First-principles data

With ωB97M-V//ωB97X-D3(BJ), we obtain for the gas-phase atomization of SeH to Se + H (remark: not checked against measurements) a BDE(0 K) of 3.20 eV.
Calculations on oxygen interstitial (O_i) in amorphous In-Ga oxide with In:Ga = 1:1 (at a site where it rests at charge 0 as a peroxide ion, with O bonded to Ga at 1.95 Å, and O bonded to Ga at 1.92 Å, Ga at 1.96 Å) with DFT-HSE06 (remark: a learned potential made the glass; not checked against measurements, and a related check on crystals missed; a single hole may be bound too weakly; one site in one model) yield an Ec − ε(0/-) of 0.86 eV, an Ec − ε(-/2-) of 1.05 eV, an ε(0/-) − Ev of 1.91 eV and an ε(-/2-) − Ev of 1.72 eV.
With LAK on r2SCAN geometries, we obtain for an O atom (bonded to 3 Ga; 2.42 Å from the defect) at an O vacancy holding one H (charge +1; as H on metal; the missing O was bonded to 3 Ga; nearest metals Ga at 1.8 Å, Ga at 2.0 Å, Ga at 2.3 Å, Ga at 3.1 Å and Ga at 3.2 Å) in a-Ga2O3 (remark: such values missed their lab check; a learned potential made the glass) a ¹⁷O quadrupole coupling C_Q (eQV_zz/h) of 3.83 MHz.
Calculations on Ag_Si in diamond cubic Si (Fd-3m) (charge state +1) with DFT-r2SCAN (remark: rough, as its electronic state depends on the k-points) yield an Ag off-site displacement Δr of 0.11 Å.